Ni<sub>2</sub>PdZn<sub>8</sub> (C2/m) was studied in r2SCAN meta-GGA, where its N_3d(E<sub>F</sub>) of Ni in states/(eV·Ni atom) equals 0.34, its N_4d(E<sub>F</sub>) of Pd in states/(eV·Pd atom) equals 0.12 and its N_3d(E<sub>F</sub>) of Zn in states/(eV·Zn atom) equals 0.006.